First-principles data

the BaP$_{2}$RhTi(100) surface (I$\bar{4}$m2, No. 119) (5.9 Å film) was studied in BEEF-vdW, where its work function φ equals 3.97 eV. Within HSE06, a neutral native silicon interstitial in CoLa$_{2}$Si (R3m, No. 160) (28-atom cell) is found to have an average DOS within approximately ±0.4 eV of the Fermi level of 0.763 states/eV per atom. Within rev-vdW-DF2, LaAlSi2 (P-3m1) is found to have an average DOS within approximately ±0.2 eV of the Fermi level of 0.291 states/eV per atom. the Bi$_{2}$SiTi$_{4}$(101) surface (I4/mcm, No. 140) (11.1 Å film) was studied in HSE06, where its average DOS within approximately ±0.2 eV of the Fermi level equals 0.528 states/eV per atom.